Simulation summary

We ran TASK on a near-interface oxygen vacancy at SiO2/4H-SiC(11-20) (layer: amorphous SiO2, distance from interface 1: 3.9 Å, bonded atoms: 2 Si) (remark: one site in one model; one charge is only metastable; not converged with the cell's size; the same calculation in HSE06 missed its lab check) and found that its (+2/0) charge transition level above the VBM of 4H-SiC is -0.77 eV.
We ran RPBE//rev-vdW-DF2 on IrCl(CO)(ads) → Ir(CO)(ads) + Cl(ads) on IrAl(110) with mixed Al/Ir termination (remark: this method puts whole depositions too far uphill) and found that its energy change of the surface reaction, each species adsorbed on its own is 0.34 eV.
We ran DFT (LDA) on cadmium-doped tetragonal Hf0.5Zr0.5O2 (space group P42/nmc) with Cd on 3.12% of its cation sites and compensating vacancies on 1.56% of its O sites (zero pressure, one Zr16Hf15CdO63 SQS) (remark: the same calculation in r2SCAN+rVV10 missed its lab check) and found that its ⟨ε^S⟩, static relative permittivity is 45.2, its ε_min^S (static, smallest principal value) is 20.4, its middle principal static relative permittivity at fixed strain is 53.6 and its largest eigenvalue of the static dielectric tensor at fixed strain is 61.5.
We ran ωB97M-V/SMD//B3LYP-D4 with no outer waters on [SbOCl2(OH)3]2- (solvent: water) (octahedral structure, 2S + 1 = 1) and found that its smallest Sb–Cl Wiberg bond index (WBI) is 0.45, its WBI_max(Sb–Cl) is 0.46, its Wiberg bond index for Sb–O(oxido) is 0.94, its lowest Sb–OH WBI is 0.54 and its maximum Sb–OH Wiberg bond index is 0.55.
When BHF(ads) → BF(ads) + H(ads) on the Ir(211) surface is calculated with rev-vdW-DF2 (remark: this method missed its lab check; the saddle is mainly another motion than the bond's breaking), the activation energy from the adsorbed reactant is 0.03 eV.
We ran transition-state theory on optB88-vdW//r2SCAN+rVV10 on the reaction Mo(cht)(CO)3 → Mo(cht)(CO)2* + CO (Mo(cht)(CO)3 = tricarbonyl(cycloheptatriene)molybdenum) at a full inhibitor layer of trimethoxy(propyl)silane (bound by Si(nPr)(OMe)3 + H* → SiC5H13O2* + CH4O; 2.8 per nm²), less one molecule per cell, on amorphous SiO2 with 4.1×10¹⁴ OH/cm² (surface cell area 1.45 nm², p = 10 Pa) (remark: not checked against measurements; from a constrained structure, not a true saddle; one patch of a glass that a learned potential made; the slab has a lower form; with estimated vibrations) and found that its Arrhenius activation energy Ea with the adsorbed state as initial state, T = 250 °C is 1.47 eV, its log10 of the first-order rate constant for reaction of the adsorbed species, in s⁻¹, at 250 °C is -1.3, its log kb (base 10, backward reaction, s⁻¹) at 250 °C is 9.6 and its log10 of the reactive sticking probability at 250 °C is -8.6.
When a Cu-on-Hf substitution (Cu(Hf)) in monoclinic HfO2 (charge 0, spin 1/2, about C1 symmetry, nucleus: Hf with 7 O at 2.04 to 2.24 Å, 2.09 Å from the atom with the most spin) is calculated with PBEsol on HSE06 geometries (remark: hardly checked against measurements for such a metal; a lower, rearranged state exists; the isotropic part lacks core polarization), the A_iso(¹⁷⁷Hf) is -15.6 MHz and the ¹⁷⁷Hf anisotropic hyperfine parameter b (A∥ = a + 2b) is -0.46 MHz.
We ran HISS on Ga replacing In, plus added H, near the interface of an amorphous HfO2 layer on amorphous In2O3 (3.1 angstroms inside the In2O3 (amorphous) from interface 1) (remark: one site in one model; not checked against measurements) and found that its dissociation energy for release of a free H atom, defect charge q = +2 in both initial and final states is 3.55 eV, its dissociation energy for release of a free H atom, defect charge q = +1 in both initial and final states is 4.97 eV, its energy required to remove the H atom to a free atom, with the Fermi level at the VBM of amorphous In2O3 is 6.20 eV, its H binding energy with EF at midgap of a-In2O3 (free-atom reference, positive = bound) is 4.72 eV and its energy required to remove the H atom to a free atom, with the Fermi level at the CBM of amorphous In2O3 is 3.42 eV.
When dissociative electron capture by gaseous Ni(O)H to give NiH⁻ and atomic oxygen is calculated with ωB97M-V//ωB97X-D3(BJ) (remark: not checked against measurements; a ground state's spin is unsure), the reaction threshold energy from thermochemistry at 0 K is 2.51 eV.
We ran HSE06 on r2SCAN+rVV10 geometries on a free-standing (001) film of 5 cation layers cut from polar orthorhombic (Pca21) Hf0.5Zr0.5O2 (polar axis c, Hf and Zr in alternate planes, bare, faces named by its polarization as cut) (remark: not checked against measurements; the film left that phase as it relaxed, and what it became depends on the search; the k-mesh can miss a band edge) and found that its ionization potential of the positively poled surface is 8.09 eV, its ionization potential of the negatively polarized surface is 8.05 eV, its electron affinity (positive polarization face) is 2.90 eV, its electron affinity (negative polarization face) is 2.86 eV and its calculated band-gap energy (counting any surface states) is 5.2 eV.
We ran r2SCAN+rVV10 on a regular Zn-O bond near the interface of amorphous Al2O3 on amorphous InGaZn4O7 (0.1 Å into the amorphous InGaZn4O7 from interface 2, total charge 0, reaction: Zn-O + H2O → Zn-OH + H-O) (remark: one path at one site in one model; the bonds that change differ from those named; an end point may not be fully relaxed; the path dips below its end; not checked against measurements) and found that its EFS relative to neutral site + H2O(g) is 0.35 eV.
When an O atom (bonded to 1 In and 3 Zn; 3.29 Å from the defect) at interstitial H (charge +1; as a hydroxyl; nearest metals In at 2.5 Å, In at 2.7 Å, In at 2.8 Å, Zn at 2.8 Å and In at 2.9 Å) in a-InGaZnO (In:Ga:Zn = 2:1:2) is calculated with DFT-r2SCAN (remark: such values missed their lab check; a learned potential made the glass; includes a lasting rearrangement of the glass), the ¹⁷O quadrupolar coupling constant C_Q is -3.32 MHz and the asymmetry parameter of the nuclear quadrupole interaction is 0.79.
We ran r2SCAN+rVV10 on the etch step *RuOF2 + *F → RuOF3(g) (the Ru is an adatom, and takes F from the terrace) on Ru(0001) with a terrace F coverage of 8.9 nm⁻² (in-plane supercell area: 1.01 nm2) (remark: the open-shell product is less sure) and found that its zero-point energy correction to the reaction energy, products separated is -0.03 eV.
We ran r2SCAN on r2SCAN+rVV10 geometries on an N atom (bonded to 2 C and Hf) of intact adsorbed HfCp(NMe2)3 on clean RuAl(110) slab (θ = 1.00 nm⁻²) (remark: partly dissociated, with a bond stretched by over 18%; at best metastable, as a reacted form is lower) and found that its initial-state Bader charge of N (no core hole) is -1.28 e.
When [Ba(C6H4O2)(H2O)8](aq) (distorted bicapped square antiprismatic, singlet, ligand bound by 2 phenolic O; ligand, in any protonation state: catecholate) is calculated with B3LYP-D4/C-PCM with no outer waters, the maximum harmonic vibrational wavenumber is 3848 1/cm.
We ran PBE0-D3(BJ)/SMD//B3LYP-D4 on the aqueous reaction Si(OH)2(CH3)(OSiH3) + H2SO4 → Si(OH)2(CH3)(OS(O)2(OH)) + SiH3(OH) (undissociated molecules at 1 mol/L in pure water, no explicit solvent) (remark: checked against only a few measurements) and found that its ΔG of reaction (25 °C) is 9.0 kJ mol⁻¹.